First-principles data

- gaseous TeH(NHMe), name: hydrido(methylamido)tellurium: binary-encounter-Bethe (BEB) theory on G0W0 levels//ωB97X-D3(BJ) (remark: not checked against measurements) total electron-impact ionization cross section Q_ion(70 eV) 11.6 Å², total electron-impact ionization cross section Q_ion(100 eV) 10.9 Å², total electron-impact ionization cross section Q_ion(200 eV) 8.22 Å², total electron-impact ionization cross section Q_ion(500 eV) 4.65 Å², total electron-impact ionization cross section Q_ion(1000 eV) 2.78 Å²
- gaseous C6H5I, name: iodobenzene: binary-encounter-Bethe (BEB) theory on G0W0 levels//ωB97X-D3(BJ) (remark: not checked against measurements) total electron-impact ionization cross section Q_ion(70 eV) 19.1 Å², total electron-impact ionization cross section Q_ion(100 eV) 18.1 Å², total electron-impact ionization cross section Q_ion(200 eV) 13.9 Å², total electron-impact ionization cross section Q_ion(500 eV) 7.97 Å², total electron-impact ionization cross section Q_ion(1000 eV) 4.79 Å²
- gaseous AlCl(OH2), name: aquachloroaluminium: binary-encounter-Bethe (BEB) theory on G0W0 levels//ωB97X-D3(BJ) (remark: not checked against measurements) total electron-impact ionization cross section Q_ion(70 eV) 9.84 Å², total electron-impact ionization cross section Q_ion(100 eV) 9.25 Å², total electron-impact ionization cross section Q_ion(200 eV) 7.02 Å², total electron-impact ionization cross section Q_ion(500 eV) 4.00 Å², total electron-impact ionization cross section Q_ion(1000 eV) 2.39 Å²
- gaseous BCl2(dmp), name: dichloro(3-dimethylaminopropyl)borane: binary-encounter-Bethe (BEB) theory on G0W0 levels//ωB97X-D3(BJ) (remark: not checked against measurements) total electron-impact ionization cross section Q_ion(70 eV) 25.6 Å², total electron-impact ionization cross section Q_ion(100 eV) 24.7 Å², total electron-impact ionization cross section Q_ion(200 eV) 19.3 Å², total electron-impact ionization cross section Q_ion(500 eV) 11.2 Å², total electron-impact ionization cross section Q_ion(1000 eV) 6.72 Å²
- gaseous GaH(NH2), name: amidohydridogallium: binary-encounter-Bethe (BEB) theory on G0W0 levels//ωB97X-D3(BJ) (remark: not checked against measurements) total electron-impact ionization cross section Q_ion(70 eV) 6.71 Å², total electron-impact ionization cross section Q_ion(100 eV) 6.52 Å², total electron-impact ionization cross section Q_ion(200 eV) 5.35 Å², total electron-impact ionization cross section Q_ion(500 eV) 3.37 Å², total electron-impact ionization cross section Q_ion(1000 eV) 2.15 Å²
- gaseous SnMe3(CH2SiMe3), name: trimethyl(trimethylsilylmethyl)tin: binary-encounter-Bethe (BEB) theory on G0W0 levels//ωB97X-D3(BJ) (remark: not checked against measurements) total electron-impact ionization cross section Q_ion(70 eV) 30.6 Å², total electron-impact ionization cross section Q_ion(100 eV) 29.1 Å², total electron-impact ionization cross section Q_ion(200 eV) 22.3 Å², total electron-impact ionization cross section Q_ion(500 eV) 12.7 Å², total electron-impact ionization cross section Q_ion(1000 eV) 7.58 Å²
- gaseous V(O)Me, name: methyloxovanadium: binary-encounter-Bethe (BEB) theory on G0W0 levels//ωB97X-D3(BJ) (remark: not checked against measurements) total electron-impact ionization cross section Q_ion(70 eV) 9.48 Å², total electron-impact ionization cross section Q_ion(100 eV) 9.38 Å², total electron-impact ionization cross section Q_ion(200 eV) 7.74 Å², total electron-impact ionization cross section Q_ion(500 eV) 4.72 Å², total electron-impact ionization cross section Q_ion(1000 eV) 2.91 Å²